Q: What does r²SCAN+U fit to orders give for FeCrB2O6 (R-3, No. 148) (transition: Curie)?
A: The Curie-Weiss temperature from energy mapping is -213 K, the magnon bandwidth W from a fit to the energies of magnetic configurations is 40 meV and the spin-wave stiffness D from energy mapping is 260 meV Å².